Calculated properties

compound; symmetry; system; functional; remark; result
a single N adatom on Re(0001); -; -; r2SCAN+rVV10; this method missed its lab check on barriers; lowest hopping diffusion barrier 0.581 eV
a free-standing (100) film of 6 cation layers cut from polar orthorhombic (Pca21) Hf0.5Zr0.5O2; -; polar axis c, Hf and Zr in alternate planes, 1×2 cell, bare, doped with 1 N for O and 1 F for O per 51 Å² cell, dopants in the middle layers; one-shot HSE06 on r2SCAN+rVV10 orbitals and geometries; "not checked against measurements; the doped film is only metastable"; ΔE_sol for host + HF + NH3 → N-doped host + H2O 1.858 eV per N
monoclinic hafnium oxide; P21/c; tantalum substitutional on hafnium complexed with an aluminum substitutional on hafnium, charge +1, spin 1/2, about C1 symmetry, nucleus: O with 3 Hf at 2.03 to 2.16 Å, 2.94 Å from the atom with the most spin; HSE; a lower, rearranged state exists; p-orbital spin population in the atom's PAW sphere 0.020 electrons
S3SeZn4; P-43m; iridium substitutional on zinc, alloy with ordered site occupancies, growth conditions best suited to forming the defect, μ_Ir − μ_Ir(elemental) = 0 eV, μ_Zn − μ_Zn(elemental) = -1.08 eV; r2SCAN with HSE06 band edges; not checked against measurements; formation energy with the Fermi level at midgap 2.54 eV
GaN:Sn (P6_3mc, N_Sn = 6.1×10²⁰ cm⁻³, substitutional on 1.39% of the N sublattice); -; neutral dopants in a periodic supercell, undoped r2SCAN lattice parameters, without SOC; r²SCAN; not checked against measurements; "calculated mean position of the majority-spin Sn p level in the band gap with respect to the valence band top 1.19 eV; calculated bottom of the Sn p in-gap level in the majority-spin channel, referenced to the valence band maximum 1.10 eV; calculated majority-spin Sn p gap-level top, E − E_VBM 1.25 eV; in-gap Sn p-level filling (majority spin) 100 %; Sn weight of the majority-spin Sn p gap level 33 %"
polar Pca2₁ HfO2 containing Er on 6.25% of cation sites together with compensating O-site vacancies on 1.56% of O sites; -; epitaxial constraint: polar phase (111), biaxial strain 0%, orientation of lowest energy for this phase, 1 SQS, Hf30Er2O63; r²SCAN; not checked against measurements; "shortest lattice parameter of the pseudocubic cell 5.046 Å; pseudocubic lattice parameter b_pc, with a_pc ≤ b_pc ≤ c_pc 5.093 Å; longest pseudocubic lattice parameter 5.255 Å"
Sn substituting for In, with F added, near the a-HfO2/a-In2O3 interface; -; 0.3 Å into the a-In2O3 from interface 1; TASK; "one site in one model; a metastable level in HSE06; the glass itself may hold the carrier; includes a wider rearrangement of the stack; involves a charge at which the stack's own anions bond to each other; the same calculation in HSE06 missed its lab check"; ε(+2/+1) − E_VBM, a-In2O3 0.54 eV
subsurface interstitial N under the Si-terminated ZrSi2(021) surface; -; axes c < a < b, the most weakly bound atom of an adsorbed layer of 4.9 N atoms/nm² (3 per cell), with the others left on the surface, most stable site 2.58 to 5.16 Å deep; r2SCAN+rVV10 on rescaled rev-vdW-DF2 geometries; the same calculation in rev-vdW-DF2 missed its lab check on pure metals; ΔE vs. N(ads) 2.12 eV
Zn,W-codoped polar orthorhombic Hf0.5Zr0.5O2 (Pca2₁) with 3.12% Zn and 3.12% W on the cation sites; -; stress-free, one Hf15Zr15ZnWO64 SQS, most favourable unconstrained ferroelectric reversal path identified in a cell of 32 f.u.; HSE06 on r2SCAN+rVV10 geometries; not checked against measurements; switching barrier E_b 35.8 meV per formula unit
HfSiO4; I41/amd; Ta on Si's site; G0W0 from r2SCAN + r2SCAN relaxation energies; "spin-orbit coupling matters here, and is left out; less sure for a partly filled d or f shell; an unsure finite-size correction; the host's gap may be too narrow; not converged with the cell's size; not checked against measurements"; E(2−/4−) - E_VBM 6.88 eV
vitreous TiSi2O6; -; one Ar atom, most stable site in a single supercell, center 3.26 Å from the nearest unperturbed host atom, shortest guest–host distance d(Ar–O) = 3.33 Å, static; r2SCAN+rVV10; "a learned potential made the glass; bonds of the glass change"; "argon partial charge from Bader analysis 0.00 e; largest single-atom displacement of the glass network 0.71 Å; glass deformation energy E_def 0.02 eV"
amorphous mixed oxide of indium, gallium and zinc in the atomic proportions 1:4:1; -; "O atom (bonded to 3 Ga; 2.80 Å from the defect) at interstitial H (charge -1; as a hydroxyl; nearest metals Ga at 2.3 Å, Ga at 2.4 Å, Ga at 2.6 Å, Ga at 2.7 Å and Ga at 2.8 Å)"; r²SCAN; "not checked against measurements; a learned potential made the glass; metals trap two of the electrons, and in HSE06 such forms are almost never as stable as charge +1; includes a lasting rearrangement of the glass; without the cell's charged background, about 0.2 eV higher per unit of positive charge; with the core hole its sign may differ"; "initial-state O 1s core-level binding energy shift relative to the O average in the defect-free film -0.53 eV; initial-state ΔBE(O 1s) vs. the same atom without the defect -0.02 eV"
reaction Ru(acac)2(CO)2* → Ru(acac)2(CO)* + CO* on Ru(0001) precovered with 4.4 C2H5 per nm²; -; 1.59 nm² cell, acac: acetylacetonate; RPBE//rev-vdW-DF2; "the layer rearranges into a higher form than its reference, and a lower one may exist; the search may have missed a lower arrangement of the layer; any barrier to entering the layer is left out"; E_TS − E(gas-phase reactant) 3.83 eV
wurtzite GaN; P63mc; Sc on Ga's site next to interstitial N, in its lowest form at each charge; HSE; not checked against measurements; "change in defect formation energy at -1.5% volumetric strain under hydrostatic deformation, charge state 0 298 meV; change in defect formation energy at +1.5% volumetric strain under hydrostatic deformation, charge state 0 -291 meV; change in defect formation energy at -2% biaxial strain in the (001) plane for charge state 0 766 meV; change in defect formation energy at +2% biaxial strain in the (001) plane for charge state 0 -757 meV; E_form(ε = -1%) − E_form(ε = 0), uniaxial σ ∥ [100], q = 0, lowest-energy orientation 57 meV; E_form(ε = +1%) − E_form(ε = 0), uniaxial σ ∥ [100], q = 0, lowest-energy orientation -167 meV"
Br-covered Ir(100) at a coverage of 0.9 Br atoms/nm², starting from the clean surface; -; removal of one surface atom as Ir(g), 1.18 nm² supercell; r2SCAN+rVV10; "not checked against measurements; an upper bound"; energy required for removal at the least strongly held site found, any ligands being taken from the surface 7.92 eV
unsupported 6-cation-layer HfO2 (101) slab cleaved from the tetragonal P42/nmc phase; -; indexed on a 3.6 × 3.6 × 5.2 Å cell, with 2 H2O taken up on each face, doped with 2 Y for Hf and 1 O vacancy per 45 Å² cell, dopants in the second cation layer at the face with the lower vacuum level before doping; one-shot HSE06 on r2SCAN+rVV10 orbitals and geometries; not checked against measurements; solution energy relative to bixbyite Y2O3 and monoclinic HfO2 -0.366 eV per Y
Mo substituting for W at the tetragonal WSi2(110)/Ti-terminated TiN(111) coincidence interface; -; areal solute density 1/0.71 nm⁻², commensurate 4:9 surface cells, θ = 0.2°, ε(TiN) = 1.2%, 0.4%; GGA-PBEsol; "the same calculation in r2SCAN missed its lab check; an idealized interface, with no sites tried inside the TiN; the conductor would break within itself first"; Rice-Wang embrittlement energy per solute atom, signed negative for embrittlers and positive for cohesion enhancers, solute ending up on the WSi2 fracture surface -0.10 eV
polar orthorhombic (Pca21) HfO2 with Sc on 6.25% of the cation sites and H on 3.12% of the anion sites; -; stress-free, one quasi-random Hf30Sc2O62H2 cell, uniform polarization reversal with the polar and spacer layers swapping roles; r2SCAN+rVV10; -; "average displacement of the anions with respect to the cations 0.563 Å; anion effective charge Z_eff averaged over its displacement -1.91 e"
sulfur vacancy with an added fluorine atom near the interface of amorphous SiO2 deposited on monolayer MoS2; -; distance to interface 1 = 1.5 Å, in 1L-MoS2; r2SCAN+rVV10; "one site in one model; includes a wider rearrangement of the stack; not checked against measurements"; binding energy (positive if bound) relative to interstitial F 0.3 Å into the amorphous SiO2 (Fermi level at mid-gap of monolayer MoS2) 1.51 eV
amorphous mixed oxide of indium, gallium and zinc in the atomic proportions 1:3:6; -; "Zn atom (with a share of the trapped electrons; neighbours O at 1.94, 1.98 and 1.99 Å; nearest metal Zn at 2.39 Å; 3.46 Å from the defect) at interstitial H (charge -1; as a hydroxyl; nearest metals Zn at 2.2 Å, Zn at 2.4 Å, Ga at 2.4 Å, Zn at 2.7 Å and Zn at 2.8 Å)"; HSE06 on r2SCAN geometries; "such values missed their lab check; a learned potential made the glass; metals trap two of the electrons, and in HSE06 such forms are almost never as stable as charge +1; includes a lasting rearrangement of the glass; the sign means little, as η is near 1"; "C_Q(⁶⁷Zn) 9.2 MHz; quadrupole asymmetry parameter η 0.80"
clean (101)-oriented anatase-type TiO2 surface; -; "surface Ti atom (bonded to 5 O, and to N of the adsorbate; 0.3 Å below the adsorbate-free surface's top heavy atom) beside the adsorbed product of the step Ta(NMe2)5 → Ta(NMe2)4* + NMe2*, 0.86 nm⁻² coverage"; r2SCAN on r2SCAN+rVV10 geometries; the product may have lower forms; atoms-in-molecules (AIM) charge on Ti in the ground state 2.25 e
Cr(001)/P4mm-PbTiO3(001)/Cr(001) junction in short circuit; -; 16 cation planes thick, ending in TiO2 below and PbO above, bcc Cr strained to fit the film, abrupt single-domain model; r2SCAN+rVV10; "not checked against measurements; carriers spilled into the film in r2SCAN+rVV10, so barriers and fields reflect a pinned band edge, not the interface; sensitive to the k-mesh"; Φ_Bn(P↑) − Φ_Bn(P↓), averaged over both interfaces 0.25 eV
lone Zn adatom on Cl/Si(111) with every first-layer Si atom bearing one Cl; -; -; transition-state theory on PBEsol; "the same calculation in r2SCAN+rVV10 missed its lab check on barriers; a barrier under about 0.01 eV isn't resolved; the prefactor is assumed, and may be tenfold off; only a scale, as the barrier is under 3 kT"; "hopping rate per path in the easiest direction at 25 °C 4.7e+12 s⁻¹; hopping rate per path in the easiest direction at 100 °C 6.3e+12 s⁻¹; hopping rate per path in the easiest direction at 250 °C 9.3e+12 s⁻¹; hopping rate per path in the easiest direction at 400 °C 1.2e+13 s⁻¹"
V_O near the Al2O3/InP(001) interface (In-terminated InP); -; 3.3 Å into the amorphous Al2O3 from interface 2, the lower cation-terminated (001) face of InP against Al2O3, at a site bonded to 3 Al; HISS; "one site in one model; shallow levels aren't counted; a nearby site is lower; a lower state of another sort isn't counted; includes a wider rearrangement of the stack; a lower structure may be missing"; charge state with the lowest formation energy at every Fermi level in the InP gap 2 e